{"compound": "Zn₂GeSiN₄", "space_group": "I4̄2m, No. 121", "system": "-2% uniaxial deformation along [001]", "method": "HSE", "calculated minimum vertical band gap [eV]": 3.323}
{"compound": "PtPdCr₆N₂", "space_group": "Fm3̄m, No. 225", "method": "LDA", "E_form [eV/atom]": -0.40}
{"compound": "iridium triantimonide", "space_group": "Im3̄, No. 204", "system": "biaxially strained by -1.6% in the (111) plane", "method": "GGA-PBEsol", "E(ε) − E(0) [meV per atom]": 8.227, "average in-plane stress (σxx + σyy)/2 (tensile > 0) [GPa]": -3.368}
{"compound": "BiLi₂NaCl₆", "space_group": "R3, No. 146", "method": "HSE", "remark": "without LO-TO splitting", "highest phonon wavenumber at q = 0 (without LO–TO splitting) [cm-1]": 273}
{"compound": "Zn₄HgTe₅", "space_group": "I4̄, No. 82", "method": "PET-OMAD-S (machine-learned potential)", "second-order elastic constant C44 [GPa]": 28.16, "Γ-point frequency of the computational cell's topmost phonon branch [cm-1]": 184.8, "VRH Poisson's ratio": 0.312, "polycrystalline longitudinal sound velocity [km/s]": 3.437, "polycrystalline transverse sound velocity [km/s]": 1.797, "ΘD (elastic) [K]": 194.4}
{"compound": "InAgAu", "space_group": "F4̄3m, No. 216", "method": "PET-OMat-S (machine-learned potential)", "E_form [eV/atom]": -0.10}
{"compound": "Ba2ScHfO6", "space_group": "Fm-3m", "method": "LDA", "VRH Poisson's ratio": 0.271, "polycrystalline longitudinal sound velocity [km/s]": 6.146, "polycrystalline transverse sound velocity [km/s]": 3.445, "ΘD (elastic) [K]": 474.4}
{"compound": "BiRb₃Se₄", "space_group": "I4̄3m, No. 217", "method": "vdW-DF2", "mean atomic volume [Å^3/atom]": 39.0}